| crystal | space group | case | method | remark | formation energy E_f [eV] |
|---|---|---|---|---|---|
| trigonal Mg₂CdZn₅O₈ | No. 156 | neutral Cd vacancy (VCd), 64-atom cell, from the pure elements | vdW-DF-cx | doubtful: it includes the strain energy of another functional's geometry | 3.86 |
| trigonal Mg₃Y₃Au₂Cu | No. 157 | neutral Cu-on-Mg antisite defect (CuMg), 27-atom cell, from the pure elements | DFT-r2SCAN | - | 0.44 |